DFT results

[HSE06-D3(BJ)//r2SCAN+rVV10] hydroxylated α-cristobalite SiO2(101) (single silanols, 4.9 OH/nm²), reaction O-AlMe(OiPr)* + NH2 → O-Al(OiPr)(CH2)* + NH3 (hydrogen abstraction by a radical; following O-H* + AlMe2(OiPr) → O-AlMe(OiPr)* + CH4; the grafted Al is bonded to one O and one OH of the surface), computational cell spanning 1.63 nm^2: calculated initial band gap E_g of the thin slab with its surface states = 6.22 eV, energy of the slab's highest occupied state with respect to vacuum prior to reaction = -7.50 eV, slab LUMO energy relative to vacuum before the reaction step = -1.28 eV, calculated transition-state bandgap of the thin slab with surface states included = 3.25 eV, calculated band gap of the thin slab after the reaction step (surface states included, any gas-phase product removed) = 3.87 eV, ε_HOMO of the product slab relative to the vacuum level after removal of any volatile product = -6.35 eV
[HSE06-D3(BJ)//r2SCAN+rVV10] a-Si3N4 with coverages of 4.3 nm⁻² for F and 4.3 nm⁻² for NH, etch step (*N)SiF3 + H(g) → *NH + SiF3(g) (H• breaking the last Si-N back bond, from the N side; once the site has reacted with 2 HF), at a site with one Si that starts bonded to F at 1.57, F at 1.58, F at 1.58 and N at 1.67 Å, whose 1.67 Å bond breaks, 1.16 nm² cell (remark: its edge-sharing tetrahedra may be unusually reactive; one patch of a glass that a learned potential made; one site of one small amorphous model; the surface is metastable, as it has a lower form): calculated band gap E_g of the thin slab after reaction (surface states included, any gas-phase product removed) = 5.07 eV, position of the slab's highest occupied electronic level after the step and loss of any gaseous product (vacuum level set to zero) = -6.40 eV, E_LUMO of the reacted slab (E_vac = 0, any gas product removed) = -1.33 eV
[HSE06-D3(BJ)//r2SCAN+rVV10] (2×1)-reconstructed Si0.5Ge0.5(100) surface with each dimer atom terminated by one chlorine atom, etch step (*Ge)2(*GeCl)SiCl + HCl(g) → (*Ge)2SiCl2 + *GeHCl (HCl breaking the Si-Ge dimer bond), Si center, neighbors before reaction Cl (2.04 Å), Ge (2.38 Å), Ge (2.39 Å) and Ge (2.46 Å), scission of the 2.46 Å bond, 1.22 nm² cell (remark: its k-points omit Γ, so the gap may be too wide; one random arrangement of the alloy): calculated energy gap E_g of the thin slab with its surface states prior to the reaction = 1.89 eV, energy of the highest occupied state of the initial slab, referenced to vacuum = -6.59 eV, lowest unoccupied level of the slab relative to the vacuum level before reaction = -4.69 eV, calculated transition-state bandgap of the thin slab with surface states = 1.87 eV, calculated HOMO–LUMO gap of the thin slab with the reaction products adsorbed, including surface states = 1.89 eV
[r2SCAN+rVV10] bare monoclinic ZrO2(001), etch step HCl(g) → Cl (on 2 Zr) + H (on 1 O) (HCl splitting its H-Cl bond, starting over Zr and O), 1.07 nm² cell (remark: the surface is metastable, as it has a lower form): calculated energy gap E_g of the thin slab with its surface states prior to the reaction = 3.98 eV, calculated HOMO–LUMO gap of the thin slab with the reaction products adsorbed, including surface states = 3.73 eV
[HSE06-D3(BJ)//r2SCAN+rVV10] F-Si(100) surface (2×1, 1 F on each dimer atom), etch step F2(g) → F (on a further Si) + F (on the site's neighbour Si and the site's own Si), with the surface's Si-Si (the named bond) parted (the first reaction of F2 near the Si-Si back bond of (*Ge)(*Si)(*SiF)SiF; Ge in place of one of the site's Si neighbours), lateral cell size: 1.18 nm² (remark: its k-points omit Γ, so the gap may be too wide): calculated energy gap E_g of the thin slab with its surface states prior to the reaction = 1.88 eV, energy of the highest occupied state of the initial slab, referenced to vacuum = -7.10 eV, lowest unoccupied level of the slab relative to the vacuum level before reaction = -5.21 eV, calculated HOMO–LUMO gap of the thin slab with the reaction products adsorbed, including surface states = 1.80 eV
[HSE06-D3(BJ)//r2SCAN+rVV10] fluorinated cubic bixbyite In2O3(111) (bridging F: 3.4 nm⁻²), etch step *InF + HCl(g) → *InF-Cl + H (on 1 O) (HCl splitting its H-Cl bond), at a site with one In that starts bonded to O at 2.15, O at 2.16, O at 2.20, O at 2.25, O at 2.27 and F at 2.28 Å, 1.78 nm² cell: calculated energy gap E_g of the thin slab with its surface states prior to the reaction = 2.70 eV, energy of the highest occupied state of the initial slab, referenced to vacuum = -7.98 eV, lowest unoccupied level of the slab relative to the vacuum level before reaction = -5.27 eV
[HSE06-D3(BJ)//r2SCAN+rVV10] H-Ge(100) surface (2×1, 1 H on each dimer atom), etch step (*Ge)2(*GeH)GeH + H2O(g) + H2O(g) → (*Ge)2GeH(OH) + *GeH2 + H2O(g) (H2O breaking the Ge-Ge dimer bond, with a second H2O as the proton's relay), lateral cell size: 1.28 nm² (remark: its k-points omit Γ, so the gap may be too wide): calculated energy gap E_g of the thin slab with its surface states prior to the reaction = 1.74 eV, energy of the highest occupied state of the initial slab, referenced to vacuum = -5.11 eV, lowest unoccupied level of the slab relative to the vacuum level before reaction = -3.37 eV, calculated band gap E_g of the thin slab after reaction (surface states included, any gas-phase product removed) = 1.85 eV, position of the slab's highest occupied electronic level after the step and loss of any gaseous product (vacuum level set to zero) = -4.99 eV, E_LUMO of the reacted slab (E_vac = 0, any gas product removed) = -3.14 eV
[HSE06-D3(BJ)//r2SCAN+rVV10] clean amorphous Al2O3 surface, etch step HCl(g) → Cl (on 1 Al) + H (on 1 O) (HCl splitting its H-Cl bond, starting over Al and O), lateral cell size: 1.11 nm² (remark: one patch of a glass that a learned potential made): calculated energy gap E_g of the thin slab with its surface states prior to the reaction = 5.36 eV, energy of the highest occupied state of the initial slab, referenced to vacuum = -8.05 eV, lowest unoccupied level of the slab relative to the vacuum level before reaction = -2.69 eV, calculated HOMO–LUMO gap of the thin slab with the reaction products adsorbed, including surface states = 5.39 eV
[HSE06-D3(BJ)//r2SCAN+rVV10] bare AlN(10-10), etch step CH3Cl(g) → CH3 (on 1 Al and 1 N) + Cl (on 1 Al) (CH3Cl breaking its C-Cl bond), 0.93 nm² cell: calculated energy gap E_g of the thin slab with its surface states prior to the reaction = 3.89 eV, energy of the highest occupied state of the initial slab, referenced to vacuum = -6.34 eV, lowest unoccupied level of the slab relative to the vacuum level before reaction = -2.45 eV, calculated transition-state bandgap of the thin slab with surface states = 3.54 eV, calculated HOMO–LUMO gap of the thin slab with the reaction products adsorbed, including surface states = 3.53 eV
[r2SCAN+rVV10] amorphous InGaZnO4 with 6.9 × 10¹⁴ OH groups/cm², reaction O-H* + BCl3 → O-BCl2* + HCl (first ligand exchange), computational cell spanning 1.16 nm^2 (remark: one patch of a glass that a learned potential made; other bonds change too): calculated band gap of the thin slab after the reaction step (surface states included, any gas-phase product removed) = 1.87 eV
[HSE06-D3(BJ)//r2SCAN+rVV10] (000-1)-oriented 4H-SiC in which every outermost carbon atom carries one hydrogen atom, etch step (*Si)3CH + HCl(g) → (*Si)2CH2 + *SiCl (HCl breaking the C-Si back bond), lateral cell size: 0.98 nm² (remark: on the hexagonally stacked one of this polytype's two terraces): calculated energy gap E_g of the thin slab with its surface states prior to the reaction = 3.52 eV, energy of the highest occupied state of the initial slab, referenced to vacuum = -4.45 eV, lowest unoccupied level of the slab relative to the vacuum level before reaction = -0.93 eV
[HSE06-D3(BJ)//r2SCAN+rVV10] clean (111) facet of Cu2O, etch step HCl(g) → Cl (on 1 Cu) + H (on 1 O) (HCl splitting its H-Cl bond, starting over Cu and O), lateral cell size: 1.24 nm² (remark: the surface is metastable, as it has a lower form): calculated energy gap E_g of the thin slab with its surface states prior to the reaction = 2.05 eV, energy of the highest occupied state of the initial slab, referenced to vacuum = -5.84 eV, lowest unoccupied level of the slab relative to the vacuum level before reaction = -3.79 eV, calculated HOMO–LUMO gap of the thin slab with the reaction products adsorbed, including surface states = 1.93 eV
[HSE06-D3(BJ)//r2SCAN+rVV10] (10-10) surface of GaN with one OH bonded to each outermost gallium atom and one H to each outermost nitrogen atom, etch step *NH + HBr(g) → Br (held as an anion, near the surface but with no covalent bond to it) + *NH-H (HBr splitting its H-Br bond), lateral cell size: 0.99 nm²: calculated energy gap E_g of the thin slab with its surface states prior to the reaction = 3.84 eV, energy of the highest occupied state of the initial slab, referenced to vacuum = -7.14 eV, lowest unoccupied level of the slab relative to the vacuum level before reaction = -3.30 eV
[HSE06-D3(BJ)//r2SCAN+rVV10] fluorinated wurtzite ZnO(0001), with 5.6 bridging F per nm², etch step *ZnF + HCl(g) → *ZnF-Cl + H (on 1 F) (HCl splitting its H-Cl bond), site with one O having initial d(O–Zn) = 1.94, 2.01, 2.04, 2.05 Å, cell area 1.08 nm² (remark: the polar slab has an unscreened field): calculated energy gap E_g of the thin slab with its surface states prior to the reaction = 2.91 eV, energy of the highest occupied state of the initial slab, referenced to vacuum = -7.64 eV, lowest unoccupied level of the slab relative to the vacuum level before reaction = -4.73 eV, calculated HOMO–LUMO gap of the thin slab with the reaction products adsorbed, including surface states = 2.94 eV